Calculated properties

formula  case  functional  remark  result
Mo(NMe2)4 adsorbed on bare TiN(100)  coverage 0.86 × 10¹⁴ cm⁻², molecular state  r²SCAN+rVV10  -  q_ads (Bader, net) -0.80 e; work function shift upon adsorption 0.14 eV; size of the Hirshfeld-partitioned spin moment on the adsorbed species 2.07 μB
Ru(chd)(CO)3 adsorbed on Ru(0001) precovered with 7.5 NH per nm²  1.59 nm² cell, chd: 1,3-cyclohexadiene  rev-vdW-DF2  -  total net Bader charge summed over the adsorbate atoms -1.44 e; adsorbate-induced work function change 0.14 eV; wavenumber of the stiffest harmonic adsorbate mode 3103 1/cm
pyridine adsorbed on hydroxylated bixbyite Y2O3(111), with 3.1 bridging OH per nm²  coverage 0.52 per nm², intact  r²SCAN+rVV10  -  q_ads (Bader, net) -0.03 e; shift in the local vacuum level above the surface upon adsorption -0.27 eV
XeF2 on bare low-quartz SiO2(0001) with siloxane bridges  coverage 0.70 × 10¹⁴ cm⁻², molecular state  r²SCAN+rVV10  -  q_ads (Bader, net) 0.00 e; shift in the local vacuum level above the surface upon adsorption 0.02 eV
TiF4 adsorbed on the bare (111) facet of Rh  coverage 1.01 × 10¹⁴ cm⁻², molecular state  r²SCAN+rVV10  -  q_ads (Bader, net) -0.49 e; work function shift upon adsorption 0.59 eV
Ta(NtBu)(NEt2)3 adsorbed on β-Si3N4(0001) with 6.0 F and 6.0 NH per nm²  coverage 0.67 × 10¹⁴ cm⁻², molecular state  r²SCAN+rVV10  -  q_ads (Bader, net) 0.05 e; shift in the local vacuum level above the surface upon adsorption -0.16 eV
Ta(CH3O)2(NH)_ad on N-term. ε-TaN(10-11)  -  rev-vdW-DF2  -  total net Bader charge summed over the adsorbate atoms -0.42 e; ΔΦ (after minus before adsorption) at one adsorbate per 1.12 nm² -0.90 eV; wavenumber of the stiffest harmonic adsorbate mode 3295 1/cm
c-C(CHCH3)CHCHCHCHCH/Mo(110)  -  rev-vdW-DF2  -  total net Bader charge summed over the adsorbate atoms -1.26 e; ΔΦ (after minus before adsorption) at one adsorbate per 1.12 nm² -0.91 eV; wavenumber of the stiffest harmonic adsorbate mode 3072 1/cm
atomic Ir adsorbed on Ir(111) precovered with 3.9 I per nm²  1.03 nm² cell  rev-vdW-DF2  -  total net Bader charge summed over the adsorbate atoms -0.07 e; adsorbate-induced work function change 0.30 eV; wavenumber of the stiffest harmonic adsorbate mode 134 1/cm
As(NMe2)3 adsorbed on bare Cu(111)  coverage 1.14 × 10¹⁴ cm⁻², molecular state  r²SCAN+rVV10  -  q_ads (Bader, net) 0.08 e; work function shift upon adsorption -1.76 eV
Al(CH3CH(CH2)CH3)I adsorbate on the Al3Ta(110) slab with a terminating Al layer  -  rev-vdW-DF2  -  total net Bader charge summed over the adsorbate atoms -0.30 e; ΔΦ (after minus before adsorption) at one adsorbate per 1.4 nm² 0.00 eV; wavenumber of the stiffest harmonic adsorbate mode 3001 1/cm
SiClF2* on NiSi(010) (Ni/Si termination, cell with b < a < c)  -  rev-vdW-DF2  -  total net Bader charge summed over the adsorbate atoms -0.42 e; ΔΦ (after minus before adsorption) at one adsorbate per 1.16 nm² 0.26 eV; wavenumber of the stiffest harmonic adsorbate mode 883 1/cm
Ti(CH3CH(CH2)CH3)Cl3 adsorbed on Al-terminated γ-TiAl(110)  -  rev-vdW-DF2  -  total net Bader charge summed over the adsorbate atoms -1.80 e; ΔΦ (after minus before adsorption) at one adsorbate per 1.37 nm² 0.13 eV; wavenumber of the stiffest harmonic adsorbate mode 2997 1/cm
Co(CH3CH(CH3)NCHCNCH(CH3)CH3) adsorbed on Co/Si-terminated CoSi(100)  -  rev-vdW-DF2  -  total net Bader charge summed over the adsorbate atoms -1.79 e; ΔΦ (after minus before adsorption) at one adsorbate per 1.56 nm² -0.89 eV; wavenumber of the stiffest harmonic adsorbate mode 3020 1/cm
atomic O adsorbed on Pt(111), with a quarter layer of O in fcc hollows (2×2)  surface coverage 0.94 /nm²  r²SCAN+rVV10  -  q_ads (Bader, net) -0.74 e; work function shift upon adsorption 0.07 eV; size of the Hirshfeld-partitioned spin moment on the adsorbed species 0.00 μB
atomic B adsorbed on Al/Ir-terminated IrAl(110)  -  rev-vdW-DF2  -  total net Bader charge summed over the adsorbate atoms 0.12 e; ΔΦ (after minus before adsorption) at one adsorbate per 1.02 nm² -0.05 eV; wavenumber of the stiffest harmonic adsorbate mode 641 1/cm
atomic N adsorbed on bare C54-TiSi2(001)  surface coverage 0.64 /nm²  r²SCAN+rVV10  the thin slab distorts; the surface is metastable, as it has a lower form  q_ads (Bader, net) -2.19 e; work function shift upon adsorption 0.08 eV; size of the Hirshfeld-partitioned spin moment on the adsorbed species 0.00 μB
B2H6 adsorbed on fluorinated monoclinic HfO2(001), with 7.6 bridging F per nm²  coverage 0.95 per nm², intact  r²SCAN+rVV10  one of several forms of this termination; the surface is metastable, as it has a lower form; at best metastable, as a reacted form is lower in r2SCAN+rVV10  q_ads (Bader, net) 0.05 e; shift in the local vacuum level above the surface upon adsorption -0.33 eV
NMe3 adsorbed on Si(100)-(2×1), with one Cl on each dimer atom  coverage 0.85 × 10¹⁴ cm⁻², molecular state  r²SCAN+rVV10  -  q_ads (Bader, net) 0.03 e; shift in the local vacuum level above the surface upon adsorption -0.24 eV
SiMe2(NMe2)2 adsorbed on fluorinated α-Al2O3(0001), with 15.3 bridging F per nm²  coverage 0.73 × 10¹⁴ cm⁻², molecular state  r²SCAN+rVV10  -  q_ads (Bader, net) 0.03 e; shift in the local vacuum level above the surface upon adsorption -0.10 eV
ring-closed C(CH2CH3)CH2CH2CH2CH2 adsorbed on the silicon-terminated (111) face of CoSi2  -  rev-vdW-DF2  -  total net Bader charge summed over the adsorbate atoms -0.54 e; ΔΦ (after minus before adsorption) at one adsorbate per 1.12 nm² -0.46 eV; wavenumber of the stiffest harmonic adsorbate mode 3011 1/cm
B2H6 adsorbed on Si0.5Ge0.5(100)-(2×1), with one H on each dimer atom  coverage 0.82 per nm², intact  r²SCAN+rVV10  one random arrangement of the alloy  q_ads (Bader, net) -0.02 e; shift in the local vacuum level above the surface upon adsorption 0.01 eV
Rh(CH3C(CH2)CH3)(PF3)2 adsorbed on RhAl(110) terminated by both Al and Rh atoms  -  rev-vdW-DF2  a bond is so stretched that an adsorbate may be little more than its pieces; some starts fell apart, so it may be short-lived  total net Bader charge summed over the adsorbate atoms -0.83 e; ΔΦ (after minus before adsorption) at one adsorbate per 1.77 nm² -0.23 eV; wavenumber of the stiffest harmonic adsorbate mode 3116 1/cm
Ru(EtCp)2 adsorbed on bare AlN(10-10)  coverage 0.59 × 10¹⁴ cm⁻², molecular state  r²SCAN+rVV10  partly dissociated, with a bond stretched by over 18%  q_ads (Bader, net) -0.43 e; shift in the local vacuum level above the surface upon adsorption -0.62 eV
Mo(CH3C(CH2)(CH3)N)((CH3)3CN)(N(CH3)2)2 adsorbed on Si-terminated hexagonal MoSi2(10-11)  -  rev-vdW-DF2  some starts fell apart, so it may be short-lived  total net Bader charge summed over the adsorbate atoms -2.51 e; ΔΦ (after minus before adsorption) at one adsorbate per 1.78 nm² -1.38 eV; wavenumber of the stiffest harmonic adsorbate mode 3098 1/cm